Simulation summary

Task: estimate the r2SCAN result for MnN2Sr2 (C2/m).
Answer: computed band gap E_g 0.7 eV

Q: What does r2SCAN give for H6Na2Pt (Fm-3m)?
A: The m_e* (DOS) is 0.89 m_e, the CB effective density of states at 300 K is 2.1e+19 cm^-3, the energy offset of the second conduction band from the first is 3.68 eV, the effective mass of a hole (m*_h) is 1.2 m_e, the m_h* (DOS) is 9.1 m_e and the VB effective density of states at 300 K is 6.9e+20 cm^-3.

Q: What does r2SCAN+rVV10 give for SbSe4Ti (C2/m)?
A: The centre of gravity of the occupied Se 4p states with respect to the Fermi energy is -2.62 eV.

Task: estimate the r2SCAN result for Cu2HfIn (Fm-3m).
Answer: DOS(E_F) 0.30 per eV per atom

Task: estimate the r2SCAN+U result for F4NiRh (P-1).
Answer: highest spin moment in any atom-centred sphere 1.72 μ_B

Task: estimate the r2SCAN result for IrMg6Rh2 (P-3m1).
Answer: ε″ (interband, 0.5 eV) 37, ε″ (interband, 0.75 eV) 33, ε″ (interband, 1 eV) 34, ε″ (interband, 1.25 eV) 28, ε″ (interband, 1.5 eV) 23 and ε″ (interband, 2 eV) 16

Q: What does r2SCAN+U+rVV10 give for Cl8Co4Cs (P3)?
A: The electron effective mass is 1.70 m_e.

Q: What does HSE06 give for LiScSe2 (R-3m)?
A: The computed band gap E_g is 2.0 eV.

Q: What does r2SCAN give for B5Ir6Y (C2/m)?
A: The lightness in the CIE L*a*b* color space is 76, the color coordinate a* is 0.00, the colour coordinate b* is 2 and the chroma in the CIE L*a*b* colour space is 2.

Task: estimate the r2SCAN result for AgGa5Y6 (Cmmm).
Answer: 4d-projected local density of states at the Fermi level per eV per yttrium atom 0.63, 4d-projected local density of states at the Fermi level per eV per silver atom 0.080, 4s-projected local density of states at the Fermi level per eV per gallium atom 0.030 and 4p-projected local density of states at the Fermi level per eV per gallium atom 0.22

Q: What does r2SCAN give for B4Ta3V3 (Amm2)?
A: The C44 is 215 GPa, the C55 is 225 GPa and the C66 is 236 GPa.

Q: What does r2SCAN give for NbS (I41md)?
A: The bulk modulus K is 189 GPa.

Q: What does r2SCAN+rVV10 give for Ba5InTe6 (C2/m)?
A: The hole band mass in a direction inclined at 7° to [001] is 4.9 m_e, the effective mass of holes at 7° to the bc-plane normal is 5.8 m_e and the m_h* along b is 6.5 m_e.

Task: estimate the r2SCAN result for NaS6Ti3 (R-3).
Answer: heat of formation -1.6 eV atom⁻¹

Task: estimate the r2SCAN result for C4GaZr6 (Cmcm).
Answer: C44 106 GPa, C55 134 GPa and C66 150 GPa

Q: What does r2SCAN give for Bi4O5F2 (P-1)?
A: The m*_h (23° off [011]) is 0.49 m_e, the effective mass of holes at 29° to the bc-plane normal is 2.5 m_e and the hole effective mass m_h* at 21° from the b* axis is 5.6 m_e.